Simulation summary

* Rb2Te5 [C2/m], (001) surface, 15.3 Å film: vdW-DF2 E_vac − E_VBM 3.56 eV
* Cl4 Gd2 S1 [#15], (0 0 1)-oriented surface, 10.3 Å thick film: DFT-PBEsol E_vac − E_VBM 7.49 eV
* stannite Cu2HgGeS4, (1 0 0)-oriented surface, 5.5 Å thick film: HSE12 E_vac − E_VBM 6.55 eV
* As3 Ga2 In1 [#20], (1 1 0)-oriented surface, 5.5 Å thick film: HISS E_vac − E_VBM 5.00 eV
* magnesium nitride [#167], (11-20)-oriented surface, 8.1 Å thick film: r2SCAN+D3(BJ) E_vac − E_VBM 2.91 eV
* Hg1 S1 Sn1 [#156], (11-20)-oriented surface, 9.9 Å thick film: LAK E_vac − E_VBM 4.93 eV
* CaMg2S3 [Immm], (010) surface, 5.4 Å film: DFT (r2SCAN) E_vac − E_VBM 5.55 eV
* As2 Cs2 Ga2 O1, (110) surface slab, about 8 Å thick, orientation given in the ordered crystal's axes, with potassium in place of the outermost cesium: hybrid DFT (HSE06) E_vac − E_VBM 3.82 eV
* Ba1 Ce1 N2 [#194], (11-20)-oriented surface, 9.1 Å thick film: SG4 E_vac − E_VBM 1.55 eV
* GaAl2P3 [Cmc21], (010) surface, 10.0 Å film: DFT (r2SCAN) E_vac − E_VBM 5.75 eV
* Tl2ZnSiTe4 [I-42m], (100) surface, 16.7 Å film: DFT (LDA) E_vac − E_VBM 5.58 eV
* ordered SnS1.5Te0.5, freestanding sheet: HISS E_vac − E_VBM 6.73 eV